Calculations on a neutral Y-on-La antisite in LaY3As4 (Cmmm) (32-atom cell) with N12 yield a density of states within about 0.4 eV of the Fermi level of 0.142 states/eV per atom. With SCAN, we obtain for a neutral Pt vacancy (site 5 of 5) in TaNbPt14 (P4/mmm) (32-atom cell, from the pure elements) (remark: doubtful: it includes the strain energy of another functional's geometry) a formation energy of 1.53 eV. Calculations on the (001) surface of Ti2V3C4 (C2/m) (6.3 Å film) with r2SCAN yield a mean distance to the nearest neighbour of 2.002 Å, a distance between the film's outermost nuclei of 4.786 Å and a shortest distance between two atoms of 1.964 Å. Calculations on a neutral native magnesium interstitial (Mgᵢ) in MgZn₇SSe₇ (Cm, no. 8) (supercell of 32 atoms) with HSE06 yield a calculated widest gap near the Fermi level of 1.353 eV and a calculated gap between filled and empty levels of 0.915 eV. With HSE06, we obtain for arsenic substituting for selenium (AsSe) (next to 3 Ba, 2 Ca and 1 Sr) in Ba₂SrCaSe₄ (P2/m, no. 10) (on 1 of 24 sublattice sites) a lattice constant a of 7.826 Å, a lattice constant b of 4.514 Å, a lattice constant c of 7.796 Å, a mean distance from the doped site to its 6 nearest neighbours of 3.226 Å and a change in volume per atom of 0.230 %. Calculations on a neutral fluorine interstitial (Fᵢ) in ordered Si₁.₅Ge₀.₅C (P-4m2, no. 115) (supercell of 48 atoms) with vdW-DF2 yield a density of states within about 0.4 eV of the Fermi level of 0.161 states/eV per atom. With PET-MAD-S 1.6 (machine-learned potential), we obtain for bismuth substituting for tin (BiSn) (site 4 of 4) in Au₅Cu₃Sn₈ (P-3m1, no. 164) (on 1 of 24 sublattice sites) a substitution energy of 0.24 eV. With HSE06, we obtain for the (001) CdAs₂ surface (P4₁2₁2, no. 92) (slab thickness = 15.5 Å) a surface energy of 0.31 J/m².